Calculated properties

Q: What does ωB97M-V without VV10//ωB97X-D3(BJ) give for gaseous SiFClI (name: chlorofluoroiodosilyl radical)?
A: The dipole moment μ is 0.89 D.